First-principles data

compound	space group	case	theory	remark	result
Hf5TiC2N4	C2/m	+1.5% biaxial strain in the (001) plane	LDA	-	density of states within about 0.4 eV of the Fermi level 0.292 states/eV per atom
VCoSi	Pnma	-	r2SCAN-L	-	density of states within about 0.4 eV of the Fermi level 0.708 states/eV per atom
orthorhombic NiPtFeMn	Pmmm, orthorhombic	+1.5% biaxial strain parallel to (001)	PBEsol	-	density of states within about 0.4 eV of the Fermi level 0.920 states/eV per atom; largest spin moment on one atom 3.155 μB; energy relative to the unstrained cell 4.238 meV/atom; mean in-plane stress, positive in tension 3.567 GPa
tetragonal AlTi$_{2}$CN$_{2}$	I4mm, tetragonal	P = 8 GPa	HSE06	-	density of states within about 0.4 eV of the Fermi level 0.180 states/eV per atom
tetragonal TiW$_{3}$Zr$_{2}$C$_{6}$	P4mm, tetragonal	(100)-plane biaxial strain: +2%, cell clamped out of plane	r2SCAN-L	-	density of states within about 0.4 eV of the Fermi level 0.397 states/eV per atom
Sc3IrCuNiAl3	P-62m	on the lattice of Y3IrCuNiAl3	r2SCAN	-	density of states within about 0.4 eV of the Fermi level 0.778 states/eV per atom
orthorhombic IrWNb$_{2}$O$_{8}$	Imm2, orthorhombic	-	r2SCAN+SOC	-	density of states within about 0.4 eV of the Fermi level 0.385 states/eV per atom
triclinic V$_{3}$TaB$_{4}$	P-1, triclinic	-	r2SCAN	-	density of states within about 0.4 eV of the Fermi level 0.295 states/eV per atom; energy relative to the Cm order 1.807 meV/atom
trigonal WTaCr$_{2}$N$_{4}$	P3, trigonal	-	r2SCAN	-	density of states within about 0.4 eV of the Fermi level 0.405 states/eV per atom; spin polarisation near the Fermi level 6.03 %; largest spin moment on one atom 1.856 μB
monoclinic Mo$_{8}$W$_{2}$Nb	C2/m, monoclinic	+2.4% biaxial strain parallel to (001)	LDA	-	density of states within about 0.4 eV of the Fermi level 0.603 states/eV per atom
trigonal Pt$_{3}$NbSe$_{6}$Te$_{2}$	P3m1, trigonal	-	LDA	-	density of states within about 0.4 eV of the Fermi level 0.466 states/eV per atom
TiCu3Al8	C222	at 6 GPa	TM	-	density of states within about 0.4 eV of the Fermi level 0.388 states/eV per atom
Mn9Cd3CN2	P-3m1	-	HSE06	-	density of states within about 0.4 eV of the Fermi level 0.221 states/eV per atom; spin polarisation near the Fermi level -33.28 %; largest spin moment on one atom 3.673 μB
monoclinic LuAu3As2	C2/m	under an applied pressure of 2.5 GPa	PBEsol	-	density of states within about 0.4 eV of the Fermi level 0.230 states/eV per atom
orthorhombic AlPdLu	Pnma, orthorhombic	-	HSE06	-	density of states within about 0.4 eV of the Fermi level 0.356 states/eV per atom
Mg4Sn2STe5	P3m1	-	TM	-	density of states within about 0.4 eV of the Fermi level 0.050 states/eV per atom
tetragonal Cu$_{8}$Ca$_{4}$SiGeAs$_{6}$	I-42m, tetragonal	-	HSE03	-	density of states within about 0.4 eV of the Fermi level 0.226 states/eV per atom
monoclinic ordered Ta$_{0.5}$Nb$_{0.5}$C	C2/m, monoclinic	ordered R-3m structure	SCAN	-	density of states within about 0.4 eV of the Fermi level 0.319 states/eV per atom
hexagonal MoFe$_{2}$	P6$_{3}$/mmc, hexagonal	+0.75% biaxial strain parallel to (11-20)	PBEsol	doubtful	density of states within about 0.4 eV of the Fermi level 1.222 states/eV per atom; spin polarisation near the Fermi level 10.01 %; largest spin moment on one atom 1.076 μB; energy relative to the unstrained cell 1.856 meV/atom; mean in-plane stress, positive in tension 3.661 GPa
triclinic Ag$_{3}$Te$_{6}$BrCl$_{2}$	P1, triclinic	P = 3 GPa	HSE03	doubtful: the average over energy may be far from the value at the Fermi level itself, and can even change the other way	density of states within about 0.4 eV of the Fermi level 0.181 states/eV per atom
orthorhombic Bi$_{4}$Zr$_{4}$Cd$_{3}$Mg	Amm2, orthorhombic	-	r2SCAN	doubtful	density of states within about 0.4 eV of the Fermi level 0.449 states/eV per atom
Co2Ga2S5	P63/mmc	-	WC	-	density of states within about 0.4 eV of the Fermi level 0.407 states/eV per atom; spin polarisation near the Fermi level 17.41 %; largest spin moment on one atom 0.870 μB
Gd6GeTe3Se2	C2/m	-	PBEsol	not the ground state	density of states within about 0.4 eV of the Fermi level 2.283 states/eV per atom; spin polarisation near the Fermi level -82.89 %; shear modulus (Hill average) 39.31 GPa; Young's modulus (Hill average) 98.28 GPa; largest spin moment on one atom 6.869 μB; Poisson's ratio (Hill average) 0.250
monoclinic Pt$_{2}$Ta$_{2}$HfS$_{10}$	C2/m, monoclinic	+1.5% biaxial strain parallel to (001)	LDA	-	density of states within about 0.4 eV of the Fermi level 0.311 states/eV per atom
orthorhombic Ir$_{7}$Nb$_{5}$	Pmm2, orthorhombic	+1.2% biaxial strain parallel to (001)	LDA	-	density of states within about 0.4 eV of the Fermi level 0.851 states/eV per atom
Ni2PdCuIn8	P422	-	vdW-DF2	-	density of states within about 0.4 eV of the Fermi level 0.533 states/eV per atom
monoclinic Sn$_{3}$Zr$_{6}$N$_{2}$	C2/m, monoclinic	-	r2SCAN	-	density of states within about 0.4 eV of the Fermi level 0.576 states/eV per atom
ZrNb2WSe8	Pmm2	-	rVV10	-	density of states within about 0.4 eV of the Fermi level 0.604 states/eV per atom
orthorhombic Co$_{3}$GeSi	Cmcm, orthorhombic	ferromagnetic configuration	r2SCAN	-	density of states within about 0.4 eV of the Fermi level 0.503 states/eV per atom; spin polarisation near the Fermi level -20.84 %; largest spin moment on one atom 0.930 μB
orthorhombic BiNi$_{4}$Hf$_{4}$Sb$_{3}$	Fmm2, orthorhombic	-	rVV10	-	density of states within about 0.4 eV of the Fermi level 0.653 states/eV per atom
orthorhombic MoTa$_{11}$	Immm, orthorhombic	-	PBEsol	-	density of states within about 0.4 eV of the Fermi level 1.210 states/eV per atom; shear modulus (Hill average) 69.61 GPa; Young's modulus (Hill average) 188.3 GPa; Poisson's ratio (Hill average) 0.352; longitudinal speed of sound in a polycrystal 4.293 km/s; transverse speed of sound in a polycrystal 2.050 km/s
Sb2AsTe	C2/m	-	HSE06	-	density of states within about 0.4 eV of the Fermi level 0.506 states/eV per atom